At the PBEsol on rescaled r2SCAN geometries level, a free-standing 0.44 nm diameter [111] nanowire of Ir (space group Fm3̄m) (7 atoms per unit cell, competing magnetic state with local moments up to 0.79 μ_B summing to 4.14 μ_B) (remark: not checked against measurements; another spin state competes) shows a ballistic Landauer conductance normalised to wire cross-sectional area (axial current, 300 K) of 0.383 ×10¹⁵ S/m².

At the DFT-r2SCAN level, a free-standing 0.72 nm thick (0001) film of TaN (space group P-6m2) (5 atomic layers, both faces Ta-terminated, with 6.7 F atoms/nm² adsorbed in an ordered layer on the top face, in a competing nonmagnetic state) (remark: not checked against measurements; functionals differ widely on its moments; not relaxed again in its lowest spin state; another spin state competes; the magnetic state may be spurious) shows a Sharvin conductance per unit cross-sectional area for current along [112̄0] at 300 K of 0.503 ×10¹⁵ S/m² and a Sharvin conductance per unit cross-sectional area for current along [11̄00] at 300 K of 0.505 ×10¹⁵ S/m².